LaFeCuAl5 (Imm2) by mBEEF => DOS within ~0.2 eV of EF 0.484 states/eV per atom
cubic Br₆Na₂Ta (Fm3̄m) by r²SCAN => DOS within ~0.2 eV of EF 0.889 states/eV per atom
tetragonal Au₄In (I4/m) by r²SCAN => DOS within ~0.2 eV of EF 0.279 states/eV per atom
AuAg2Sn4 (C2/m), -3% biaxial strain in the (001) plane by GAM => DOS within ~0.2 eV of EF 0.377 states/eV per atom
orthorhombic B₄NbV₂ (Immm), fixed Zr₂NbB₄ cell by r²SCAN => DOS within ~0.2 eV of EF 0.507 states/eV per atom
orthorhombic B₂HfNb (Amm2) by vdW-DF-cx => DOS within ~0.2 eV of EF 0.351 states/eV per atom, mean magnitude of the group velocity on the Fermi surface 5.112 10⁵ m/s
trigonal CuO₂Zn (P3m1) by vdW-DF-cx => DOS within ~0.2 eV of EF 0.698 states/eV per atom, mean magnitude of the group velocity on the Fermi surface 2.127 10⁵ m/s
tetragonal GaNi₅P (P4/mmm) by r²SCAN+rVV10 => DOS within ~0.2 eV of EF 0.165 states/eV per atom